Computed values

According to r²SCAN, a neutral missing Zr atom (site 2 of 3) in ZrTaC$_2$ (P3m1) (36 atoms per supercell, pure elements as reference) has a defect formation enthalpy ΔH$_f$ of 7.55 eV.
According to HSEsol, RuPt$_5$ (110) (P4/mmm) (7.7 Å thick film) (remark: doubtful: it includes the strain energy of another functional's geometry) has a surface formation energy of 2.53 J/m^2.
At the GGA-PBEsol level, Nb$_2$Co$_2$GaAs (I-42d) (remark: doubtful) shows a m$_e$* of 0.28 m_e.
According to GGA-PBEsol, a Hg dopant on an Al site in aluminum niobate (AlNbO$_4$) (I4$_1$md) (1 in every 6 substituted) has a substitution energy E$_{sub}$ of 8.84 eV.
At the HSE level, ordered Cd$_{0.75}$Hg$_{0.25}$Se (110) (Pmn2$_1$) (11.3 Å thick film) shows a calculated electronic band gap of 1.87 eV.
According to GGA-PBEsol, V$_2$RhC (R3m) has a lowest optical phonon frequency at Γ (imaginary shown as negative) of 101.2 cm⁻¹.
According to optPBE-vdW, a neutral missing Mg atom (site 3 of 5) in Mg$_{14}$AgIn (P4/mmm) (32-atom simulation cell) has a near-Fermi-level density of states (DOS, window half-width ≈ 0.4 eV) of 0.436 states/eV per atom.
According to optPBE-vdW, RuCoNi$_2$ (10-10) (R-3m) (6.6 Å thick film) has a vacuum work function of 4.93 eV.
According to r²SCAN, Fe$_4$Co$_3$ (100) (I4/mmm) (5.6 Å thick film) has a vacuum work function of 3.87 eV.
According to DFT-LDA, NpPd$_3$ (0001) (P6$_3$/mmc) (7.1 Å thick film) (remark: doubtful: it includes the strain energy of another functional's geometry) has a surface formation energy of 1.71 J/m^2.
At the r²SCAN level, KAuSe (010) (Cmcm) (4.1 Å thick film) shows a surface formation energy of 0.25 J/m^2.
According to AM05, a Bi dopant on a Sn site in BaGaSnH (P3m1) (1 in every 9 substituted) has a calculated energy gap between occupied and unoccupied states of 0.000 eV.
At the SevenNet-0 (machine-learned potential) level, Bi substituting for Sr (6-fold site) in Sr3SiO5 (P4/ncc) (1 in 12) shows a substitution energy E$_{sub}$ of 4.86 eV.
At the SOGGA11 level, Ag$_6$InSb (P4/mmm) shows a near-Fermi-level density of states (DOS, window half-width ≈ 0.4 eV) of 0.271 states/eV per atom.
At the GGA-PBEsol level, TiPdIn (10-10) (P-62m) (17.6 Å thick film) shows a magnetic moment per atom of 0.11 μ_B/atom.
According to GGA-PBEsol, Fe substituting for Cu in ZrCuGa (Pnma) (1 in 8) has a substitution energy E$_{sub}$ of 0.14 eV.